First-principles data

formula & space group & observed & theory & result \\
\hline
rhombohedral SnMnK$_{2}$F$_{6}$ & R$\bar{3}$, No. 148 & - & r2SCAN+U shifted to the HSE06 gap & n$_{∞}$ 1.62; optical dielectric constant 2.62; n at 589 nm 1.65; zero-frequency electronic birefringence Δn(0) 0.004; birefringence at a wavelength of 589 nm 0.011; V$_{d}$ 24 \\
monoclinic AgSbS$_{2}$ & P2$_{1}$/m, No. 11 & AgSbS2 (miargyrite, C2/c): size of the birefringence 0.45 (at 589 nm) & r2SCAN+rVV10 shifted to the HSE06 gap & n$_{∞}$ 3.28; optical dielectric constant 10.8; n at 589 nm 4.06; zero-frequency electronic birefringence Δn(0) 0.375; birefringence at a wavelength of 589 nm 0.933; direct absorption edge (α = 1 μm⁻¹) 1.80 eV \\
BiGa2AlO6 & C2/c & - & r2SCAN shifted to the HSE06 gap & n$_{∞}$ 1.93; optical dielectric constant 3.71; n at 589 nm 1.97; zero-frequency electronic birefringence Δn(0) 0.079; birefringence at a wavelength of 589 nm 0.084; V$_{d}$ 28 \\
SrC2-II & C2/c & - & r2SCAN shifted to the HSE06 gap & n$_{∞}$ 1.85; optical dielectric constant 3.44; n at 589 nm 1.90; zero-frequency electronic birefringence Δn(0) 0.139; birefringence at a wavelength of 589 nm 0.158; V$_{d}$ 26 \\
Li2CePN & I4/mcm & - & r2SCAN shifted to the HSE06 gap & n$_{∞}$ 3.27; optical dielectric constant 10.7; n at 589 nm 3.66; zero-frequency electronic birefringence Δn(0) 0.018; birefringence at a wavelength of 589 nm 0.701; direct absorption edge (α = 1 μm⁻¹) 1.08 eV \\
monoclinic C$_{20}$H$_{10}$F$_{6}$ & C2/c, No. 15 & - & r2SCAN+rVV10 shifted to the HSE06 gap & n$_{∞}$ 1.87; optical dielectric constant 3.51; n at 589 nm 1.99; zero-frequency electronic birefringence Δn(0) 0.677; birefringence at a wavelength of 589 nm 0.821; V$_{d}$ 7.9 \\
orthorhombic AgTlSe & Pnma, No. 62 & - & r2SCAN shifted to the HSE06 gap & n$_{∞}$ 3.48; optical dielectric constant 12.1; n at 589 nm 4.49; zero-frequency electronic birefringence Δn(0) 0.189; birefringence at a wavelength of 589 nm 0.476; direct absorption edge (α = 1 μm⁻¹) 1.44 eV \\
BaMgZnO3 & Cmcm & - & r2SCAN shifted to the HSE06 gap & n$_{∞}$ 1.91; optical dielectric constant 3.67; n at 589 nm 1.95; zero-frequency electronic birefringence Δn(0) 0.011; birefringence at a wavelength of 589 nm 0.011; V$_{d}$ 35 \\